Calculated properties

Q: What does LDA give for Co₂NiPdGeSi₃ [Pm] (2/2 superlattice)?
A: The average DOS within approximately ±0.4 eV of the Fermi level is 0.331 states/eV per atom.

Q: What does PBEsol give for TaNbCN [P6̄m2] (4/4 superlattice)?
A: The average DOS within approximately ±0.4 eV of the Fermi level is 0.466 states/eV per atom.

Q: What does rev-vdW-DF2 give for ordered TiMo₀.₅W₀.₅Se₄ [P6̄m2] (2/2 superlattice)?
A: The average DOS within approximately ±0.4 eV of the Fermi level is 0.325 states/eV per atom.

Task: estimate the PBEsol result for CoNiSi2Ge2 [R3m] (4 + 4 superlattice).
Answer: average DOS within approximately ±0.4 eV of the Fermi level 0.277 states/eV per atom